First-principles data

According to r²SCAN, ZnGa3 [Pm-3m] has a modulus of elasticity in shear of 8 GPa and a modulus of elasticity of 24 GPa.

At the r2SCANh level, Rb2CdSiTe2Se2 [Fmm2] shows a calculated direct gap E_g^dir of 2.62 eV, a calculated band gap with SOC of 2.42 eV, a density ρ of 4.58 g/cc and an energy above the lowest-energy combination of other phases of 37 meV per atom.

According to r²SCAN, a (0 1 0)-oriented surface of ordered Hf0.875Zr0.125O2 [P1] has a specific surface energy of 1.44 J/m2.

At the r²SCAN level, YbSe2 [Pa-3] shows a calculated E_gap of 0.34 eV.

At the phonons alone in r2SCAN, at 300 K level, CrV3N4 [P-6m2] shows an electron λ_mfp (300 K, r2SCAN) of 14.3 nm.

At the r2SCAN+U level, CoGa(BO3)2 [R-3] shows a bulk modulus K of 227 GPa.

According to r²SCAN, TlPbBi2NiNb3O13 [P1] has a magnetization M of 0.00 μ_B/atom.

At the r²SCAN level, ErCoSb [F-43m] shows a bulk modulus K of 89 GPa.

According to HSE, Na2SnS3 [C2/m] has a calculated E_gap of 2.54 eV.

At the r²SCAN level, a (1 1 0)-oriented surface of ordered CaZr0.5Ti0.5SiO5 [P-1] shows an ionization potential (IP) of 6.82 eV.

According to Boltzmann equation in r2SCAN, Be2PdO3 [P42/mmc] (temperature: 300) has a r2SCAN direction-averaged lattice thermal conductivity κ_L at 300 K of 79.3 W m⁻¹ K⁻¹, a lowest principal lattice thermal conductivity at 300 K from the phonon Boltzmann equation with r2SCAN force constants of 30.67 W m⁻¹ K⁻¹, a κ_L,max/κ_L,min at 300 K (r2SCAN, BTE) of 3.38, a r2SCAN BTE mode-averaged phonon linewidth normalized by frequency at 300 K of 0.34 % and an off-diagonal share of the lattice thermal conductivity at 300 K from r2SCAN Boltzmann transport of 0.48 %.

At the r²SCAN level, a (1 0 0)-oriented surface of K6Mg3As4S12 [I-43d] (remark: may be polar) shows a specific surface energy of 0.43 J/m2.

According to r²SCAN, Sc2MgTiB4N2 [R3m] has a calculated E_gap of 0.00 eV.

At the r²SCAN level, Ti3BeB5 [Imma] shows a magnetization M of 0.00 μ_B/atom.

According to r2SCAN with the gap of HSE06, with independent particles, Hf3TiNi4Ge4 [P-43m] (gap: HSE06, wavelength: 365, period: 100, width: 27, height: 150) has a real part of the film's complex refractive index at 365 nm of 4.02 and a thin-film extinction coefficient (k) at λ = 365 nm of 2.49.

At the HSE level, Ga4SnO8 [C2/m] shows a lattice thermal conductivity along the most conductive direction at 300 K from the Boltzmann transport equation with HSE06 of 19.51 W m⁻¹ K⁻¹.

According to r²SCAN, the (10-13) surface of WRe2C2 [P63/mmc] has a specific surface energy of 3.83 J/m2.

At the HSE level, LiBiO2 [Iba2] shows a calculated direct gap E_g^dir of 3.49 eV.

According to r²SCAN, Ti5O8 [Cm] (remark: the magnetic order is undecided) has a magnetization M of 0.03 μ_B/atom.

According to r²SCAN, Sr2AgO3 [Immm] has a bulk modulus K of 98 GPa.

According to r²SCAN, Ba2CrOsO6 [Fm-3m] has a highest magnetic moment on any atom of 2.28 μ_B, a magnetisation μ_0M of 0.00 T and an energy of the lowest non-ferromagnetic order relative to the ferromagnetic state of -282 meV per magnetic atom.

According to Boltzmann equation in r2SCAN, HfTi2O6 [Pbcn] (temperature: 300) has a r2SCAN direction-averaged lattice thermal conductivity κ_L at 300 K of 2.3 W m⁻¹ K⁻¹, a lowest principal lattice thermal conductivity at 300 K from the phonon Boltzmann equation with r2SCAN force constants of 1.91 W m⁻¹ K⁻¹, a κ_L,max/κ_L,min at 300 K (r2SCAN, BTE) of 1.49, a r2SCAN average phonon linewidth-to-frequency ratio at 300 K of 3.1 % and an off-diagonal share of the lattice thermal conductivity at 300 K from r2SCAN Boltzmann transport of 33.00 %.

At the r²SCAN level, Al3CrZr24N32 [Pm-3m] (wavelength: 555, thickness: 200) shows a smallest principal value of ħω_p of 4.96 eV, a second-highest principal plasma energy divided by the highest of 1, a transparency bandwidth above the lowest plasmon energy of 0.11 eV, a reflectivity at 555 nm of 10 %, a localised surface plasmon Q factor (−ε_1/ε_2) for 555 nm light of 0.00 and a CIELAB L* of 39.

At the PBEsol, with the gap widened to HSE06's level, BaAg2O2 [I41/amd] (carriers: electrons) shows an optical dielectric constant ε_∞ with the gap opened to match HSE06 of 5.1 and a static dielectric constant with the band gap corrected to the HSE06 value of 19.3.

According to r2SCAN+rVV10, MgHf3S6 [R-3] has a bulk modulus K of 65 GPa.

At the r²SCAN level, Ba3SbN [P63/mmc] shows a magnetization M of 0.00 μ_B/atom.

At the r²SCAN level, spinel LiTi2O4 [Fd-3m] shows a modulus of elasticity in shear of 74 GPa and a modulus of elasticity of 189 GPa.

According to r²SCAN, Li3Zr3TiNi4In3Pb [R3m] (temperature: 300) has a c-axis κ_lat at 300 K from first-principles Boltzmann transport (r²SCAN) of 4.54 W m⁻¹ K⁻¹.

At the HSE06, on the structure from r2SCAN, of the electrons alone, at long wavelengths level, Li2TiS3 [P-1] shows a n (HSE06) of 2.788 and a HSE06 birefringence of 0.536.

At the HSE level, CsGaS2-mC16 shows a calculated direct gap E_g^dir of 4.44 eV and a calculated band gap with SOC of 4.42 eV.

According to r²SCAN, HgSn2Ge4SiAs2 [I-4m2] has a volume of 25.9 Å³ per atom.

According to r2SCAN+rVV10, HgGa2Si6Se2 [R-3m] has a formation enthalpy of -0.22 eV atom⁻¹.